DFT results

- cubic Al(100)/tetragonal CaHCl(001) interface: r²SCAN+rVV10 shortest nearest-neighbor distance across the interface 3.59 Å, interfacial dipole 0.198 eV
- tetragonal CuGaTe$_{2}$(103)/hexagonal MgMoN$_{2}$(10$\bar{1}$0): r²SCAN+rVV10 with HSE06 band edges VBO (CuGaTe$_{2}$ − MgMoN$_{2}$) -0.394 eV, CBO (CuGaTe$_{2}$ − MgMoN$_{2}$) -0.473 eV
- I41/amd YSi2(001) on Fm-3m Ir2P(110), fit 4: r²SCAN+rVV10 work of separation (WoS) 3.60 J m-2, shortest nearest-neighbor distance across the interface 2.33 Å, Φ(YSi$_{2}$) − Φ(Ir$_{2}$P) -0.545 eV
- Cr(110) on a KBr(001) substrate: r²SCAN+rVV10 with HSE06 band edges electron injection barrier 1.25 eV
- vertical Bi$_{2}$Te$_{2}$Se/SnS$_{2}$ heterostructure of monolayers: r²SCAN+rVV10 with HSE06 band edges (remark: this method failed a lab check: barrier for holes) VBO (SnS$_{2}$ − Bi$_{2}$Te$_{2}$Se) -1.64 eV
- monoclinic GdTaO$_{4}$(001)/hexagonal MoSe$_{2}$(0001): r²SCAN+rVV10 with HSE06 band edges (remark: 4f levels left out) VBO (GdTaO$_{4}$ − MoSe$_{2}$) -2.82 eV, CBO (GdTaO$_{4}$ − MoSe$_{2}$) 1.38 eV
- rhombohedral ScBO$_{3}$(10$\bar{1}$1)/orthorhombic Si$_{2}$N$_{2}$O(110): r²SCAN+rVV10 with HSE06 band edges VBO (ScBO$_{3}$ − Si$_{2}$N$_{2}$O) -1.37 eV, CBO (ScBO$_{3}$ − Si$_{2}$N$_{2}$O) -1.70 eV
- hexagonal V$_{2}$GaC(0001)/orthorhombic Cu$_{2}$ZnSiS$_{4}$(110) interface: r²SCAN+rVV10 shortest nearest-neighbor distance across the interface 2.28 Å, interfacial dipole 0.376 eV
- P-3m1 MgBe2N2(10-11) on C2/m Ga2O3(100): r²SCAN+rVV10 with HSE06 band edges VBO (MgBe$_{2}$N$_{2}$ − Ga$_{2}$O$_{3}$) 2.43 eV, CBO (MgBe$_{2}$N$_{2}$ − Ga$_{2}$O$_{3}$) 3.69 eV
- cubic ZrRu(100)/triclinic HfZrO$_{4}$(110) [baddeleyite (110)] interface, fit 3: r²SCAN+rVV10 (remark: this method failed a lab check: work of separation) work of separation (WoS) 2.02 J m-2
- cubic Pt(100)/tetragonal Ag$_{2}$ZnSnS$_{4}$(001) interface: r²SCAN+rVV10 (remark: this method failed a lab check: work of separation) work of separation (WoS) 1.58 J m-2
- tetragonal VNi$_{3}$(001)/cubic AlAs(100) interface: r²SCAN+rVV10 (remark: this method failed a lab check: work of separation) work of separation (WoS) 3.37 J m-2